{"formula": "Ir5V2Ti", "sg": "Pbam", "xc": "r²SCAN", "DOS at the Fermi level [per eV per atom]": 0.68}
{"formula": "Al9Ga2Zr4Si", "sg": "Pmmm", "xc": "r²SCAN", "DOS at the Fermi level [per eV per atom]": 0.27}
{"formula": "YMnSi", "sg": "Pnma", "xc": "r²SCAN", "DOS at the Fermi level [per eV per atom]": 0.79}
{"formula": "Li2CaSi", "sg": "Pmmn", "xc": "r²SCAN", "DOS at the Fermi level [per eV per atom]": 0.11}
{"formula": "AlPbTeO6", "sg": "P-31c", "xc": "r²SCAN", "DOS at the Fermi level [per eV per atom]": 0.24}
{"formula": "Ir3Te4Se2", "sg": "C2/m", "xc": "r²SCAN", "DOS at the Fermi level [per eV per atom]": 0.39}
{"formula": "Au15Ag2Ba2", "sg": "R-3m", "xc": "r²SCAN", "DOS at the Fermi level [per eV per atom]": 0.20}
{"formula": "Zn4CrHf", "sg": "F-43m", "xc": "r²SCAN", "DOS at the Fermi level [per eV per atom]": 0.64}
{"formula": "Pd3NiZrHf2As4", "sg": "Pm", "xc": "r²SCAN", "DOS at the Fermi level [per eV per atom]": 0.089}
{"formula": "SnCr4Se8", "sg": "R-3m", "xc": "r²SCAN", "DOS at the Fermi level [per eV per atom]": 0.37}
{"formula": "Ti3Mn4P4", "sg": "Immm", "xc": "r²SCAN", "DOS at the Fermi level [per eV per atom]": 0.56}
{"formula": "Zr2PdTe4", "sg": "C2/m", "xc": "r2SCAN+rVV10", "DOS at the Fermi level [per eV per atom]": 0.27}